PBEsol+DMFT gives C substituting for P in PdWP2 (space group P63/mmc) (1 in 16) a highest long-lived on-site d-electron moment in the paramagnetic (PM) phase of 0.000 μB and a highest instantaneous on-site magnetic moment of the d electrons of 0.822 μB.
HSE06 hybrid DFT predicts that a neutral Au-on-In antisite (11-fold site) in BaAu4In6 (space group P-6m2) (33-atom cell, from the pure elements) (remark: doubtful: it includes the strain energy of another functional's geometry) has an energy of formation of 0.13 eV.
MS0 gives Fe8Co (space group I4/mmm) an electronic density of states near the Fermi level (within about 0.4 eV) of 0.727 states/eV per atom, a degree of spin polarisation around EF of 26.80 % and a maximum atom-resolved spin moment of 2.434 μB.
HISS gives Bi substituting for Cu in CaCu2O3 (space group Pmmn) (1 in 16) an electronic density of states near the Fermi level (within about 0.4 eV) of 0.185 states/eV per atom.
r2SCAN+SOC gives Sn₃RuY (space group I4mm) a calculated energy gap of 0.00 eV.
r2SCAN meta-GGA predicts that P substituting for Cu in Cu3N (space group Pm-3m) (1 in 24) has a calculated gap between the highest occupied and lowest unoccupied levels of 0.000 eV.
r2SCAN meta-GGA predicts that CrB-type SrGe (space group Cmcm) has an electronic density of states near the Fermi level (within about 0.2 eV) of 0.307 states/eV per atom and an average Fermi velocity of 4.434 10⁵ m/s.
MACE-MPA-0 (machine-learned potential) gives Cu₂BaSi(10-10) surface (space group P6₃/mmc) (film 3.6 angstroms in thickness) a surface formation energy of 1.01 J/m^2.
r2SCAN meta-GGA predicts that a neutral interstitial B atom in Al₃Ag₅ (space group P-4m2) (32-atom supercell, Ag-rich conditions) has an energy of formation of 2.67 eV.
r2SCAN meta-GGA predicts that a neutral O self-interstitial in TaLaBa₂O₆ (space group R-3) (30-atom supercell, elemental reference states) has an energy of formation of 0.68 eV.
HSEsol gives Cd₂MgSe₃(010) surface (space group Imm2) (film 6.4 angstroms in thickness) a valence band maximum below the vacuum level of 6.50 eV.
HSE06 hybrid DFT predicts that the (11-20) surface of Hf2InC (space group R3m) (9.8 Å film) has a work function φ of 3.36 eV.